First-principles data

r2SCANh predicts that triclinic ordered K₀.₆₂₅Li₀.₃₇₅TiO₅As (P1, triclinic) (remark: without LO-TO splitting) has a highest Γ-point phonon frequency of 970 1/cm.